Computed values

With r2SCAN+U, we obtain for LaCrTaO6 (#163) a net moment of 0.22 μB/atom.
Calculations on Fe4RhPt (#216) with r2SCAN yield a net moment of 2.05 μB/atom.